{"compound": "CH3CHCH adsorbate on Mo(321)", "method": "RPBE//rev-vdW-DF2", "remark": "the same calculation in rev-vdW-DF2 missed its lab check; some starts fell apart, so it may be short-lived", "formation energy w.r.t. CH4(g) + H2(g) [eV]": 2.72}
{"compound": "RhCl(CO) adsorbed on Rh(111) precovered with 6.0 N per nm²", "system": "1.01 nm² cell", "method": "r2SCAN+rVV10//rev-vdW-DF2", "remark": "the same calculation in rev-vdW-DF2 missed its lab check on clean surfaces; the layer has a lower arrangement that the search missed; the slab's lower magnetic state isn't used", "ΔEf (vs. Rh(s), CH4(g), H2O(g), HCl(g), H2(g)) [eV]": 1.20, "ΔΔE_ads vs. clean surface (positive = weaker binding) [eV]": 0.83}
{"compound": "CHC(CF3)O adsorbate on Ru(0001)", "method": "RPBE//rev-vdW-DF2", "remark": "the same calculation in rev-vdW-DF2 missed its lab check", "energy of formation from CH4(g), H2O(g), HF(g) and H2(g) [eV]": 6.08}
{"compound": "NCH2CHN on Al/Ni-terminated NiAl(110)", "method": "rev-vdW-DF2", "remark": "this method missed its lab check", "E_form (ref. NH3(g), CH4(g), H2(g)) [eV]": 2.50}
{"compound": "ring-C5 adsorbed on Ir(211)", "system": "ring-C5: a ring of bare carbon atoms", "method": "RPBE//rev-vdW-DF2", "remark": "the same calculation in rev-vdW-DF2 missed its lab check", "formation energy w.r.t. CH4(g) + H2(g) [eV]": 10.66}
{"compound": "V_O defect in the interface region of Al2O3 on Si(001)", "system": "6.7 Å into the amorphous Al2O3 from interface 1, the upper (001) face of Si against Al2O3, at a site bonded to 3 Al, Fermi level at the VBM of Si, against O2 molecules", "method": "DFT (r2SCAN)", "remark": "one site in one model; not checked against measurements", "E_f (q = 0) [eV]": 5.88}
{"compound": "Ta(NH2)Cp(CO) adsorbed on N-terminated ε-TaN(10-11)", "method": "optB88-vdW//rev-vdW-DF2", "remark": "the same calculation in rev-vdW-DF2 missed its lab check", "ΔEf (vs. Ta(s), CH4(g), H2O(g), NH3(g), H2(g)) [eV]": 2.15}
{"compound": "O_i in amorphous InGaZnO4 generated with a cooling rate of 3 K/ps", "system": "at a site where it rests at charge 0 as a peroxide ion, with O bonded to In at 2.19 Å, In at 2.22 Å, Zn at 2.26 Å, and O bonded to Ga at 2.10 Å, Zn at 2.11 Å, Fermi level at the conduction band minimum, against ½O2", "method": "HISS", "remark": "a learned potential made the glass; not checked against measurements, and a related check on crystals missed; one site in one model", "E_f (q = 0) [eV]": 1.04, "E_f (q = -2) [eV]": -2.21}
{"compound": "a-In-Ga-Zn-O (In:Ga:Zn = 10:1:1) containing an O_i defect", "system": "site hosting a peroxo group at defect charge 0, one O neighboring Zn at 2.10 Å and In at 2.28 Å, its partner three In at 2.18, 2.19 and 2.37 Å, Fermi level at the bottom of the conduction band, with respect to 1/2 O2", "method": "DD-PBE0", "remark": "a learned potential made the glass; not checked against measurements, and a related check on crystals missed; one site in one model", "E_f (q = 0) [eV]": 1.06}
{"compound": "O vacancy near the interface of HfO2/SiO2 on the Si(110) substrate", "system": "1.5 Å into the amorphous HfO2 from interface 2, the first interface of SiO2 with HfO2, at a site bonded to 3 Hf, Fermi level at the VBM of Si, against O2 molecules", "method": "HISS", "remark": "one site in one model; a lower structure may be missing; not checked against measurements", "E_f (q = +2) [eV]": 4.99}
{"compound": "CH2CCH on CsCl-structured RuSi(110), mixed Ru/Si termination", "method": "RPBE//rev-vdW-DF2", "remark": "the same calculation in rev-vdW-DF2 missed its lab check", "formation energy w.r.t. CH4(g) + H2(g) [eV]": 4.88}
{"compound": "O adatom on Al/Ir-terminated IrAl(110)", "method": "optB88-vdW//rev-vdW-DF2", "remark": "the same calculation in rev-vdW-DF2 missed its lab check", "formation energy w.r.t. H2O(g) + H2(g) [eV]": -0.53}